Computed values

With transition-state theory on rev-vdW-DF2//r²SCAN+rVV10, we obtain for the reaction O-H* + Ru(EtCp)2 → O-Ru(EtCp)* + EtCpH (Ru(EtCp)2 = bis(ethylcyclopentadienyl)ruthenium) at a full inhibitor layer of butanoic acid (bound by nPrCOOH + OH* → C4H7O2* + H2O; 3.4 per nm²) on amorphous SiO2 with 4.1×10¹⁴ OH/cm² (supercell area 1.45 nm², p_gas = 10 Pa) (remark: not checked against measurements; a higher saddle may lie on the way; one patch of a glass that a learned potential made; the slab has a lower form; with estimated vibrations) a log10(r_net / s⁻¹) per site at 150 °C, competing reactions neglected of -44.5, a log10(r_net / s⁻¹) per site at 250 °C, competing reactions neglected of -36.6 and a log10(r_net / s⁻¹) per site at 350 °C, competing reactions neglected of -31.2.